DFT results

| Crystal | System | Theory | Remark | Number of contacts from film Zr to electrode O, normalized by interface area [per nm²] | Shortest Zr(film)–O(electrode) distance [angstrom] | Interatomic distance averaged over Zr(film)···O(electrode) contacts [angstrom] | Number of contacts from film Zr to electrode Ir, normalized by interface area [per nm²] | Shortest Zr(film)–Ir(electrode) distance [angstrom] | Interatomic distance averaged over Zr(film)···Ir(electrode) contacts [angstrom] |
|---|---|---|---|---|---|---|---|---|---|
| shorted capacitor of tetragonal (P42/nmc) Hf0.5Zr0.5O2 (100) between O-ended IrO2(100) electrodes | 8 cation planes thick, ordered alloy, clamped to the polar phase's lattice, pseudocubic indices, fourfold axis in the plane along the polar phase's long axis, rutile IrO2 strained to fit the film, abrupt single-domain model, at the narrower of its two interfaces | r2SCAN+rVV10 | not checked against measurements; an electrode reconstructed; the film reconstructed here | 6.3 | 2.10 | 2.22 | 8.8 | 2.77 | 3.39 |